{"formula": "P substituting for Si at the coincidence interface of tetragonal WSi2(110) with Ti-terminated TiN(111)", "case": "one solute atom per 0.71 nm², matched at 4:9 surface cells, rotated by 0.2°, TiN strained by 1.2% and 0.4%", "xc": "r²SCAN", "remark": "not checked against measurements; an idealized interface, with no sites tried inside the TiN; the conductor would break within itself first", "energy to move a solute from a substitutional site in bulk WSi2 to the WSi2 fracture surface (negative if bound) [eV]": -0.69}
{"formula": "W substituting for Si at the coincidence interface of tetragonal WSi2(110) with Si-terminated 3C-SiC(111)", "case": "SiC strained -1.7% and -2.5% to fit a 4:9 surface-cell match at 0.2°, antisite density one per 0.71 nm²", "xc": "r²SCAN", "remark": "not checked against measurements; an idealized interface, with no sites tried inside the SiC; includes a transfer of charge that parted faces wouldn't have", "free-surface segregation energy from a substitutional site in bulk WSi2 (negative if bound) (antisite atom on the SiC fracture surface) [eV]": -0.57}